Computed values

1. the gas-phase dissociative ionization e⁻ + GaMe2(CF3) → GaMe2⁺ + CF3 + 2 e⁻: ωB97M-V//ωB97X-D3(BJ) (remark: not checked against measurements) 0 K thermochemical threshold energy 9.24 eV
2. appearance of Cl⁺ from gaseous ZrFCl under electron impact (co-products: ZrF + 2 e⁻): PBE0-D3(BJ)//ωB97X-D3(BJ) (remark: not checked against measurements; a ground state's spin is unsure) 0 K thermochemical threshold energy 18.36 eV
3. reaction Zr(SH)2(g) + e⁻ → Zr(SH)⁺(g) + SH(g) + 2e⁻: r²SCAN-D4//ωB97X-D3(BJ) (remark: not checked against measurements; a ground state's spin is unsure) 0 K thermochemical threshold energy 10.49 eV
4. gas-phase dissociative ionization e⁻ + MoCpH(CO)3 → MoH(CO)3 + Cp⁺ + 2 e⁻: ωB97M-V//ωB97X-D3(BJ) (remark: not checked against measurements) 0 K thermochemical threshold energy 13.35 eV
5. the gas-phase dissociative electron attachment e⁻ + AlFI → AlF + I⁻: CCSD(T)//ωB97X-D3(BJ) (remark: not checked against measurements) 0 K thermochemical threshold energy -1.57 eV
6. gas-phase ion-pair formation e⁻ + Zr(MeCp)2Me(OMe) → Zr(MeCp)2Me⁺ + OCH3⁻ + e⁻: r²SCAN-D4//ωB97X-D3(BJ) (remark: not checked against measurements) 0 K thermochemical threshold energy 8.39 eV
7. the gas-phase dissociative ionization e⁻ + PtCl2(CO)2 → PtCl(CO)2⁺ + Cl + 2 e⁻: PBE0-D3(BJ)//ωB97X-D3(BJ) (remark: not checked against measurements) 0 K thermochemical threshold energy 11.78 eV
8. gas-phase ion-pair formation e⁻ + SiH2(nPr) → SiH2⁻ + nPr⁺ (rearranged) + e⁻: CCSD(T)//ωB97X-D3(BJ) (remark: not checked against measurements) 0 K thermochemical threshold energy 8.81 eV
9. the gas-phase dissociative electron attachment e⁻ + SnCl3(NHMe) → SnCl3⁻ + NHMe: B2GP-PLYP-D3(BJ)//ωB97X-D3(BJ) (remark: not checked against measurements) 0 K thermochemical threshold energy -1.39 eV
10. Cl-atom loss on electron ionization of gaseous RhCl(NH2) (products: Rh(NH2)⁺ + Cl + 2 e⁻): ωB97M-V//ωB97X-D3(BJ) (remark: not checked against measurements; a ground state's spin is unsure) 0 K thermochemical threshold energy 10.88 eV
11. gas-phase dissociative electron attachment e⁻ + HfCl2(NMe2) → HfCl2 + NMe2⁻: r²SCAN-D4//ωB97X-D3(BJ) (remark: not checked against measurements) 0 K thermochemical threshold energy 3.75 eV
12. reaction CHF2CN(g) + e⁻ → CHF2⁺(g) + CN(g) + 2e⁻, parent molecule: difluoroacetonitrile: r²SCAN-D4//ωB97X-D3(BJ) 0 K thermochemical threshold energy 13.42 eV
13. Cl-atom loss on electron ionization of gaseous SiFCl2 (products: SiFCl⁺ + Cl + 2 e⁻): PBE0-D3(BJ)//ωB97X-D3(BJ) (remark: not checked against measurements) 0 K thermochemical threshold energy 12.87 eV
14. dissociation of an isolated WI2 molecule into WI and I⁻ upon capture of a free electron: r²SCAN-D4//ωB97X-D3(BJ) (remark: not checked against measurements) 0 K thermochemical threshold energy 0.21 eV
15. gas-phase dissociative ionization e⁻ + HfF4(py) → HfF3(py)⁺ + F + 2 e⁻, py: pyridine: r²SCAN-D4//ωB97X-D3(BJ) (remark: not checked against measurements) 0 K thermochemical threshold energy 12.19 eV
16. appearance of Cl⁺ from gaseous SbClBr under electron impact (co-products: SbBr + 2 e⁻): r²SCAN-D4//ωB97X-D3(BJ) (remark: not checked against measurements) 0 K thermochemical threshold energy 16.27 eV
17. gas-phase ion-pair formation e⁻ + Ge(OH)(dmamp) → Ge(dmamp)⁺ + OH⁻ + e⁻, dmamp: 1-dimethylamino-2-methyl-2-propoxo: ωB97M-V//ωB97X-D3(BJ) (remark: not checked against measurements) 0 K thermochemical threshold energy 7.88 eV
18. gas-phase dissociative attachment (e + SbH2(NH2) → NH2 + SbH2⁻): CCSD(T)//ωB97X-D3(BJ) (remark: not checked against measurements) 0 K thermochemical threshold energy 1.22 eV
19. gas-phase dissociative ionization e⁻ + MoCp2Cl2 → MoCp2Cl⁺ + Cl + 2 e⁻: ωB97M-V//ωB97X-D3(BJ) (remark: not checked against measurements; a ground state's spin is unsure) 0 K thermochemical threshold energy 9.11 eV
20. gas-phase dissociative electron attachment e⁻ + CH2OMe → OCH3⁻ + CH2, parent molecule: methoxymethyl radical: ωB97M-V//ωB97X-D3(BJ) (remark: not checked against measurements) 0 K thermochemical threshold energy 2.69 eV
21. the gas-phase ion-pair formation e⁻ + PhOMe → C7H7O⁺ (SMILES [CH2]Oc1ccccc1) + H⁻ + e⁻, parent molecule: anisole: r²SCAN-D4//ωB97X-D3(BJ) (remark: not checked against measurements) 0 K thermochemical threshold energy 10.26 eV
22. the gas-phase ion-pair formation e⁻ + PH2(tBu) → PH(tBu)⁺ (rearranged) + H⁻ + e⁻: ωB97M-V//ωB97X-D3(BJ) (remark: not checked against measurements) 0 K thermochemical threshold energy 9.40 eV
23. the gas-phase dissociative ionization e⁻ + PtOF2 → PtOF + F⁺ + 2 e⁻: B2GP-PLYP-D3(BJ)//ωB97X-D3(BJ) (remark: not checked against measurements; a ground state's spin is unsure) 0 K thermochemical threshold energy 19.94 eV
24. the gas-phase ion-pair formation e⁻ + triazole → C2H2N3⁺ (SMILES C1=NC=N[N]1) + H⁻ + e⁻, parent molecule: 1,2,4-triazole: CCSD(T)//ωB97X-D3(BJ) (remark: not checked against measurements; a ground state's spin is unsure) 0 K thermochemical threshold energy 14.22 eV
25. dissociative electron attachment to gas-phase CdI yielding I⁻ and Cd: B2GP-PLYP-D3(BJ)//ωB97X-D3(BJ) (remark: not checked against measurements) 0 K thermochemical threshold energy -1.93 eV
26. gas-phase dissociative ionization e⁻ + RuCpEt(CO) → RuEt(CO)⁺ (rearranged) + Cp + 2 e⁻: r²SCAN-D4//ωB97X-D3(BJ) (remark: not checked against measurements; a ground state's spin is unsure) 0 K thermochemical threshold energy 10.92 eV
27. the gas-phase dissociative ionization e⁻ + GaMe2(Me-amd) → GaMe2 + Me-amd⁺ (rearranged) + 2 e⁻, Me-amd: N,N'-dimethylacetamidinato: ωB97M-V//ωB97X-D3(BJ) (remark: not checked against measurements) 0 K thermochemical threshold energy 12.33 eV
28. dissociative electron capture by HfCl(NH2) in the gas phase giving HfCl + NH2⁻: PBE0-D3(BJ)//ωB97X-D3(BJ) (remark: not checked against measurements; the spin-orbit correction may lower a closed shell slightly too much) 0 K thermochemical threshold energy 3.98 eV
29. gas-phase dissociative ionization e⁻ + TaMeCl4 → TaMeCl3 + Cl⁺ + 2 e⁻: r²SCAN-D4//ωB97X-D3(BJ) (remark: not checked against measurements) 0 K thermochemical threshold energy 17.00 eV
30. the gas-phase dissociative electron attachment e⁻ + SnH2(NH3) → SnH(NH3)⁻ (as loosely held pieces) + H: PBE0-D3(BJ)//ωB97X-D3(BJ) (remark: not checked against measurements) 0 K thermochemical threshold energy 1.90 eV
31. dissociative electron capture by CH2=NH in the gas phase to give HCNH⁻ and atomic hydrogen, parent molecule: methanimine: PBE0-D3(BJ)//ωB97X-D3(BJ) (remark: not checked against measurements) 0 K thermochemical threshold energy 3.68 eV
32. dissociation of an isolated IrHF molecule into IrF and H⁻ upon capture of a free electron: B2GP-PLYP-D3(BJ)//ωB97X-D3(BJ) (remark: not checked against measurements; includes a large, rough spin-orbit shift; a ground state's spin is unsure) 0 K thermochemical threshold energy 2.31 eV